Simulation summary

With HSE06, we obtain for SnP2O7 (P212121) a calculated minimum direct band gap of 5.67 eV and a calculated E_g (with SOC) of 5.67 eV.
With HSE06, we obtain for Cu2MgGeO4 (P2/m, No. 10) a calculated minimum direct band gap of 2.57 eV, a calculated E_g (with SOC) of 2.45 eV, a mass density of 5.47 g/cm3 and a decomposition energy (negative if stable) of 18 meV per atom.
With HSE06, we obtain for La2ZnP4 (P21, No. 4) a calculated minimum direct band gap of 0.67 eV, a calculated E_g (with SOC) of 0.55 eV, a mass density of 4.98 g/cm3 and a decomposition energy (negative if stable) of 71 meV per atom.
With r2SCAN+rVV10, we obtain for Zn3BeTe4 (I-42m, No. 121) a calculated minimum direct band gap of 2.35 eV.